Task: estimate the DFT-r2SCAN result for tungsten carbide (W3C) [#62] (at the lattice parameters of Cr3C).
Answer: bulk modulus 1029 GPa

Q: What does rev-vdW-DF2 give for TaSn3Te8 [P-3m1]?
A: The formation energy is -0.11 eV/atom.

Task: estimate the DFT-PBEsol result for ordered TaZrS3Te0.5Se0.5 [#8].
Answer: volume 21.8 Å³/atom

Task: estimate the MGGAC result for Ge2Bi2S5 [Cm] (remark: doubtful).
Answer: electron effective mass 0.30 m_e

Task: estimate the PBEsol+DMFT result for Al2FeIr2MnNb2 [#115] (+0.75% (001) biaxial strain).
Answer: largest lasting moment of a d shell in the paramagnet 1.070 μB, largest instantaneous moment of a d shell 1.911 μB and mass enhancement of the quasiparticles 2.552

Task: estimate the PBEsol+D3(BJ) result for Xe [P63/mmc].
Answer: hole mass (harmonic mean over directions) 1.258 m_e

Task: estimate the rigid-ion Morse (force field) result for BaCaSn2O6 [P4/mmm].
Answer: volume 13.5 Å³/atom

Task: estimate the rVV10 result for tantalum vanadium titanium selenide (TaVTi2Se8) [#2] (at the lattice parameters of TaVSn2Se8).
Answer: computed band gap 0.00 eV